First-principles data

When TaRh$_{2}$Cu [P4/mmm, no. 123] is calculated with DFT (r2SCAN), the electrical resistivity at 300 K is 9.2 μΩ-cm.

When NbMo [Amm2, no. 38] is calculated with DFT (r2SCAN), the electrical resistivity at 300 K is 6.2 μΩ-cm.

When La$_{2}$AgCu [Amm2, no. 38] is calculated with DFT (PBEsol), the electrical resistivity at 300 K is 76.7 μΩ-cm.

We ran DFT (PBEsol) on PtPd$_{3}$ [P-6m2, no. 187] and found that its electrical resistivity at 300 K is 18.1 μΩ-cm.

We ran DFT (r2SCAN) on Rh$_{2}$NiZn$_{4}$ [I4/mmm, no. 139] and found that its electrical resistivity at 300 K is 6.4 μΩ-cm.

We ran DFT (PBEsol) on PtPd$_{6}$Ag [Fm-3m, no. 225] (with the lattice vectors of PtPd$_{6}$Cu) and found that its electrical resistivity at 300 K is 8.2 μΩ-cm.

When TaWMo2As4 [Amm2] (on the lattice of TaWMo2P4) is calculated with DFT (PBEsol), the electrical resistivity at 300 K is 17.9 μΩ-cm.

We ran DFT (PBEsol) on AuAg [Pmma, no. 51] and found that its electrical resistivity at 300 K is 2.8 μΩ-cm.

We ran DFT (r2SCAN) on MgCuSn [F-43m] and found that its electrical resistivity at 300 K is 5.8 μΩ-cm.

We ran DFT (PBEsol) on Zr$_{6}$C$_{5}$ [C2/m, no. 12] and found that its electrical resistivity at 300 K is 19.4 μΩ-cm.

We ran DFT (PBEsol) on LaRhNi [Imma, no. 74] and found that its electrical resistivity at 300 K is 34.4 μΩ-cm.

When SrIrCoSi$_{2}$ [I-4m2, no. 119] is calculated with DFT (PBEsol), the electrical resistivity at 300 K is 17.6 μΩ-cm.

When Ti4O [Pm-3m] is calculated with DFT (r2SCAN), the electrical resistivity at 300 K is 28.5 μΩ-cm.

When La$_{2}$Al$_{3}$Ge [Pmm2, no. 25] is calculated with DFT (PBEsol), the electrical resistivity at 300 K is 45.7 μΩ-cm.

When SrLaCu$_{2}$P$_{2}$ [P-3m1, no. 164] (with the lattice vectors of SrLaPt$_{2}$P$_{2}$) is calculated with DFT (PBEsol), the electrical resistivity at 300 K is 55.4 μΩ-cm.

When V$_{2}$Ag$_{2}$C [R-3m, no. 166] is calculated with DFT (r2SCAN), the electrical resistivity at 300 K is 40.9 μΩ-cm.

We ran DFT (PBEsol) on RuNiRh [I4mm] and found that its electrical resistivity at 300 K is 11.2 μΩ-cm.

When Mg$_{2}$LiAg [Fm-3m, no. 225] is calculated with DFT (r2SCAN), the electrical resistivity at 300 K is 4.7 μΩ-cm.

We ran DFT (r2SCAN) on HfPdNiAl [P6$_{3}$mc, no. 186] and found that its electrical resistivity at 300 K is 21.7 μΩ-cm.

When LaPt$_{4}$Ag [F-43m, no. 216] is calculated with DFT (PBEsol), the electrical resistivity at 300 K is 37.3 μΩ-cm.

We ran DFT (r2SCAN) on Y$_{4}$AgGa [P4/mmm, no. 123] and found that its electrical resistivity at 300 K is 138.4 μΩ-cm.

When MoTa2W3 [P2/m] is calculated with DFT (PBEsol), the electrical resistivity at 300 K is 4.6 μΩ-cm.

We ran DFT (r2SCAN) on LaAuInGa$_{2}$ [Imm2, no. 44] and found that its electrical resistivity at 300 K is 24.9 μΩ-cm.

We ran DFT (PBEsol) on TiMo2CN2 [Cm] and found that its electrical resistivity at 300 K is 22.7 μΩ-cm.